Computed values

r²SCAN+rVV10//rev-vdW-DF2 gives AlH3(N(CH3)3) adsorbed on Ir(111) precovered with 1.9 hfac per nm² (1.61 nm² cell, hfac: hexafluoroacetylacetonate) (remark: a rough estimate, and no saddle) a molecular penetration barrier of the covering layer, gas-phase reference of -0.03 eV.
rev-vdW-DF2 predicts that H2 adsorbed on Al/Sc-terminated Al3Sc(111) precovered with 6.0 I per nm² (1.16 nm² cell) (remark: a rough estimate, and no saddle) has a molecular penetration barrier of the covering layer, gas-phase reference of 0.29 eV.
RPBE//rev-vdW-DF2 gives NbBr₅ on Si-terminated NbSi₂(10-12) with 5.2 I atoms per nm² preadsorbed (1.53 nm² cell) (remark: a rough estimate, and no saddle; the path's top lies elsewhere) a molecular penetration barrier of the covering layer, gas-phase reference of 2.27 eV.
optB88-vdW//rev-vdW-DF2 gives Ti(CH₃)Cl₃ on N(CH₃)₂-covered C54 TiSi₂(111) (Si-terminated, initially 3.7 N(CH₃)₂/nm²) (1.36 nm² cell) (remark: a rough estimate, and no saddle) a molecular penetration barrier of the covering layer, gas-phase reference of 0.03 eV.